DFT results

Calculations on amorphous Ga–W–O (36.9 at.% Ga, 1.9 at.% W and 61.2 at.% O) with DFT (r2SCAN) (remark: a learned potential made the glass) yield a static dielectric constant of 11.2. Calculations on amorphous GeAsSeS (atomic ratio Ge:As:Se:S = 50:12:16:22) with DFT (r2SCAN) (remark: a learned potential made the glass) yield a static dielectric constant of 17.6. Calculations on amorphous AsSe<sub>9</sub> with DFT (r2SCAN) (remark: a learned potential made the glass) yield a static dielectric constant of 8.78. Calculations on amorphous SiC:H (35 at.% Si, 59 at.% C and 6 at.% H, 2.712 g/cm3) with DFT (r2SCAN) (remark: a learned potential made the glass) yield a static dielectric constant of 14.3. With DFT (r2SCAN), we obtain for amorphous Zn–In–O (23.2 at.% Zn, 21.4 at.% In and 55.4 at.% O) (remark: a learned potential made the glass) a static dielectric constant of 14.9. With DFT (r2SCAN), we obtain for amorphous Al–Sr–Si–O (26.5 at.% Al, 13.1 at.% Sr, 2.5 at.% Si and 57.9 at.% O) (remark: a learned potential made the glass) a static dielectric constant of 9.37. With DFT (r2SCAN), we obtain for amorphous Ge15Se85 (remark: a learned potential made the glass) a static dielectric constant of 8.30. Calculations on amorphous GaAsSe (atomic ratio Ga:As:Se = 17:50:33) with DFT (r2SCAN) (remark: a learned potential made the glass) yield a static dielectric constant of 14.4. Calculations on amorphous Sb26Ge15Se50Te9 with DFT (r2SCAN) (remark: a learned potential made the glass) yield a static dielectric constant of 19.2. With DFT (r2SCAN), we obtain for amorphous Zr–Ti–Al–O (16.5 at.% Zr, 15.5 at.% Ti, 1.7 at.% Al and 66.4 at.% O) (remark: a learned potential made the glass) a static dielectric constant of 26.4. With DFT (r2SCAN), we obtain for amorphous Si66Al24Ca10 oxynitride with 35% N (remark: a learned potential made the glass) a static dielectric constant of 7.23. With DFT (r2SCAN), we obtain for amorphous Si–B–O (19.5 at.% Si, 16.6 at.% B and 63.9 at.% O) (remark: a learned potential made the glass) a static dielectric constant of 3.59. Calculations on amorphous Si–Zr–B–Ca–O (27.4 at.% Si, 3.1 at.% Zr, 2.1 at.% B, 1.7 at.% Ca and 65.8 at.% O) with DFT (r2SCAN) (remark: a learned potential made the glass) yield a static dielectric constant of 4.83. Calculations on amorphous Nb–La–Hf–O (16.1 at.% Nb, 8.7 at.% La, 7.4 at.% Hf and 67.9 at.% O) with DFT (r2SCAN) (remark: a learned potential made the glass) yield a static dielectric constant of 19.6. Calculations on amorphous Si–Mg–O (24 at.% Si, 14.1 at.% Mg and 62 at.% O) with DFT (r2SCAN) (remark: a learned potential made the glass) yield a static dielectric constant of 5.92. Calculations on amorphous SiCOH (atomic ratio Si:C:O:H = 17:28:10:45, 2.309 g/cm3) with DFT (r2SCAN) (remark: a learned potential made the glass) yield a static dielectric constant of 5.97. Calculations on amorphous Ti–Hf–La–O (17.4 at.% Ti, 8.7 at.% Hf, 8.7 at.% La and 65.2 at.% O) with DFT (r2SCAN) (remark: a learned potential made the glass) yield a static dielectric constant of 23.6. With DFT (r2SCAN), we obtain for amorphous Hf92Lu8 oxynitride with 50% N (remark: a learned potential made the glass) a static dielectric constant of 25.1. With DFT (r2SCAN), we obtain for amorphous GeAsSeS (atomic ratio Ge:As:Se:S = 16:5:16:63) (remark: a learned potential made the glass) a static dielectric constant of 5.95. With DFT (r2SCAN), we obtain for amorphous Si–Al–O (26.1 at.% Si, 8.7 at.% Al and 65.2 at.% O) (remark: a learned potential made the glass) a static dielectric constant of 4.45. With DFT (r2SCAN), we obtain for amorphous Si–Al–Ca–O–N (27.4 at.% Si, 7.7 at.% Al, 5.2 at.% Ca, 35.8 at.% O and 23.9 at.% N) (remark: a learned potential made the glass) a static dielectric constant of 7.99. Calculations on amorphous Hf95Al5 oxynitride with 50% N with DFT (r2SCAN) (remark: a learned potential made the glass) yield a static dielectric constant of 23.5. With DFT (r2SCAN), we obtain for amorphous Si–K–Mg–O (24.8 at.% Si, 12.2 at.% K, 3.7 at.% Mg and 59.3 at.% O) (remark: a learned potential made the glass) a static dielectric constant of 5.81. With DFT (r2SCAN), we obtain for amorphous GeAsTeS (atomic ratio Ge:As:Te:S = 24:15:29:32) (remark: a learned potential made the glass) a static dielectric constant of 13.5. With DFT (r2SCAN), we obtain for amorphous GeSbSe (atomic ratio Ge:Sb:Se = 5:33:62) (remark: a learned potential made the glass) a static dielectric constant of 23.0. Calculations on amorphous SiCN:H (28 at.% Si, 27 at.% C, 7 at.% N and 38 at.% H, 2.409 g/cm3) with DFT (r2SCAN) (remark: a learned potential made the glass) yield a static dielectric constant of 7.55. Calculations on amorphous Zr–Ge–O (21.3 at.% Zr, 12 at.% Ge and 66.7 at.% O) with DFT (r2SCAN) (remark: a learned potential made the glass) yield a static dielectric constant of 16.4. Calculations on amorphous Si71La29 oxynitride with 50% N with DFT (r2SCAN) (remark: a learned potential made the glass) yield a static dielectric constant of 12.4. Calculations on amorphous Hf–Ta–Si–Zr–O (12.7 at.% Hf, 9.2 at.% Ta, 5.1 at.% Si, 4.8 at.% Zr and 68.2 at.% O) with DFT (r2SCAN) (remark: a learned potential made the glass) yield a static dielectric constant of 15.1. Calculations on amorphous Ti–Nb–O (22.2 at.% Ti, 9.5 at.% Nb and 68.3 at.% O) with DFT (r2SCAN) (remark: a learned potential made the glass) yield a static dielectric constant of 25.6. With DFT (r2SCAN), we obtain for amorphous Si–Al–O–N (33.1 at.% Si, 7.3 at.% Al, 25.1 at.% O and 34.6 at.% N) (remark: a learned potential made the glass) a static dielectric constant of 7.33. With DFT (r2SCAN), we obtain for amorphous Si–Y–Al–O–N (25.5 at.% Si, 9.5 at.% Y, 3 at.% Al, 46.5 at.% O and 15.5 at.% N) (remark: a learned potential made the glass) a static dielectric constant of 8.38.